Computed values

r2SCAN meta-GGA run on Sc2Mn2Sn2C (space group C2/m, monoclinic) finished: net magnetic moment μ = 0.00 μB per atom
r2SCAN meta-GGA run on Ta2FePt6 (space group C2/m, monoclinic) finished: net magnetic moment μ = 0.00 μB per atom
r2SCAN meta-GGA run on FeIrPt2 (space group Cmmm, orthorhombic) finished: net magnetic moment μ = 1.08 μB per atom
r2SCAN meta-GGA run on Ba2NiRh2 (space group Immm) finished: net magnetic moment μ = 0.00 μB per atom
r2SCAN+U run on SrCu3Mn4O12 (space group Im-3) finished: net magnetic moment μ = 0.45 μB per atom
r2SCAN+U+rVV10 run on YCu2Br6 (space group C2/c, monoclinic) finished: net magnetic moment μ = 0.00 μB per atom
r2SCAN meta-GGA run on Cu3AmTe3 (space group R-3) finished: net magnetic moment μ = 0.88 μB per atom
r2SCAN meta-GGA run on Pu3Cl3F5 (space group P-62m) finished: net magnetic moment μ = 1.45 μB per atom
r2SCAN meta-GGA run on CaCeFeN3 (space group P2_1/m, monoclinic) finished: net magnetic moment μ = 0.00 μB per atom
r2SCAN+U+rVV10 run on Co(OH)F (space group R3m) finished: net magnetic moment μ = 0.00 μB per atom
r2SCAN meta-GGA run on Ti2Fe3Ge (space group R-3m, rhombohedral) finished: net magnetic moment μ = 0.69 μB per atom
r2SCAN meta-GGA run on Nb2Se3 (space group C2/m, monoclinic) finished: net magnetic moment μ = 0.02 μB per atom
r2SCAN+rVV10 run on CuGa2(SeO3)4 (space group P2_1/c, monoclinic) finished: net magnetic moment μ = 0.00 μB per atom
r2SCAN+rVV10 run on CuPSe3 (space group R-3, rhombohedral) finished: net magnetic moment μ = 0.00 μB per atom
r2SCAN+rVV10 run on Rb2NbBr2Cl4 (space group I4/mmm, tetragonal) finished: net magnetic moment μ = 0.11 μB per atom
r2SCAN+rVV10 run on MnIn2Se3S (space group P1, triclinic) finished: net magnetic moment μ = 0.00 μB per atom